DFT results

compound, symmetry, functional, result
Rb3CePa2Te6, No. 12, r2SCAN+rVV10, mean Rb Bader volume 29.7 Å3; mean Ce Bader volume 23.6 Å3; mean Pa Bader volume 24.9 Å3; mean Te Bader volume 49.7 Å3
CrMnP2, No. 31, r²SCAN, mean Cr Bader volume 9.8 Å3; mean Mn Bader volume 10.1 Å3; mean P Bader volume 17.9 Å3
Ru2IrGa3, No. 123, r²SCAN, mean Ru Bader volume 16.0 Å3; mean Ir Bader volume 18.2 Å3; mean Ga Bader volume 10.4 Å3
Ca3SnI8, No. 166, r2SCAN+rVV10, mean Ca Bader volume 14.5 Å3; mean Sn Bader volume 25.1 Å3; mean I Bader volume 51.6 Å3
rubidium hexachlorouranate(IV) (Rb2UCl6), No. 12, r2SCAN+U, mean Rb Bader volume 30.2 Å3; mean U Bader volume 18.7 Å3; mean Cl Bader volume 35.6 Å3
V2InC, No. 194, r²SCAN, mean V Bader volume 10.0 Å3; mean In Bader volume 21.7 Å3; mean C Bader volume 11.2 Å3
HfZrCSb, No. 164, r²SCAN, mean Hf Bader volume 13.5 Å3; mean Zr Bader volume 13.8 Å3; mean C Bader volume 15.2 Å3; mean Sb Bader volume 28.3 Å3
MnRh4Zn2Ge, No. 123, r²SCAN, mean Mn Bader volume 10.2 Å3; mean Rh Bader volume 16.2 Å3; mean Zn Bader volume 10.4 Å3; mean Ge Bader volume 12.1 Å3